Simulation summary

Within optB88-vdW//rev-vdW-DF2, COOH on Ru(0001) with 1.3 DMBD nm⁻² preadsorbed (1.59 nm² cell, dmbd: 2,3-dimethylbutadiene) (remark: the same calculation in rev-vdW-DF2 missed its lab check on clean surfaces) is found to have an E_f [H2O(g)/CH4(g)/H2(g) reference] of 0.74 eV.
Within r2SCAN+rVV10, the reaction Ti(NMe2)4 → Ti(NMe2)3* + NMe2* (dissociative adsorption) on uncovered Ti(0001) surface (1.19 nm² cell) (remark: its electronic state is in doubt; r2SCAN+rVV10's magnetism here may be an artefact; the saddle covers only a later part of the step) is found to have a zero-point correction to the activation barrier, from the start of the path of 0.00 eV.
Within transition-state theory on r2SCAN+rVV10, a Ti adatom on bare NiAl(110) (remark: this method missed its lab check on barriers) is found to have a jump rate per path along the easiest diffusion direction at 25 °C of 2.7e+06 s⁻¹, a jump rate per path along the easiest diffusion direction at 100 °C of 5.5e+07 s⁻¹, a jump rate per path along the easiest diffusion direction at 250 °C of 1.7e+09 s⁻¹ and a jump rate per path along the easiest diffusion direction at 400 °C of 1.1e+10 s⁻¹.
The reaction N-SiH2(NHtBu)* + H → N-SiH(NHtBu)* + H2 (hydrogen abstraction by a radical; following N-H* + SiH2(NHtBu)2 → N-SiH2(NHtBu)* + tBuNH2; the grafted Si is bonded to one NH of the surface) on β-Si3N4(0001) with 6.0 NH2 and 6.0 NH per nm² (1.50 nm² cell) was studied in rev-vdW-DF2//r2SCAN+rVV10 (remark: not checked against measurements), where its energy barrier relative to the adsorbed reactants equals 0.05 eV, its transition-state energy relative to the separated reactants equals -0.11 eV, its reverse barrier from the adsorbed products equals 0.71 eV and its overall activation energy (maximum energy increase from any state to any later state, including desorption) equals 0.06 eV.
Within r2SCAN on HSE06 geometries, the Ga-Cl pair (Ga_Al–Cl_O) in alpha-Al2O3 (R-3c) (charge +2, spin 1/2, about C1 symmetry, nucleus: O with 3 Al at 1.87 to 2.04 Å and 1 Ga at 2.11 Å, 2.64 Å from the atom with the most spin) (remark: in a test radical the isotropic part was over 25% off the all-electron value) is found to have an isotropic ¹⁷O hyperfine constant A_iso of -5.34 MHz and a ¹⁷O anisotropic hfi parameter (A∥ − a)/2 of -5.99 MHz.
Nitrogen atoms inserted at random interstitial positions in Mo3Si (Pm-3n) (6.2 per 100 lattice sites, atoms at rest, averaged over directions) was studied in PBEsol + Kubo-Greenwood (remark: not checked against measurements), where its residual electrical resistivity equals 70.6 μΩ-cm and its residual electrical resistivity normalized by defect concentration equals 11 μΩ cm per % of sites.
A Hf atom (in C9H24HfN3; bonded to 3 N, and to 2 O of the surface) of reacted Hf(NEtMe)4 (split into C9H24HfN3 (on Mo and O) and C3H8N (on Mo)) on O(2×1)/Mo(110) with threefold-hollow adsorption at θ_O = 0.5 (coverage 0.55 per nm²) was studied in r2SCAN on r2SCAN+rVV10 geometries (remark: other products may be lower), where its initial-state Bader charge of Hf (no core hole) equals 2.39 e, its net Bader charge of the core-ionized hafnium atom, core-hole charge included equals 2.31 e and its adsorbate Bader electron gain in the core-hole state (overstates charge transfer) equals 0.76.
the reaction Co(tmeda)Cl2* → CoCl2* + tmeda* on Si-terminated CoSi2(111) precovered with 8.1 H per nm² (1.49 nm² cell, tmeda: tetramethylethylenediamine) was studied in harmonic transition-state theory on RPBE//rev-vdW-DF2 (remark: an adsorbed state may be short-lived; it may split as it lands; the layer has a lower arrangement that the search missed; may be too fast, as any rise to the separated fragments isn't counted), where its log10(k_1/s⁻¹), forward step, T = 200 °C equals 8.1, its log10(k_1/s⁻¹), forward step, T = 300 °C equals 9.0 and its log10(k_1/s⁻¹), forward step, T = 400 °C equals 9.7.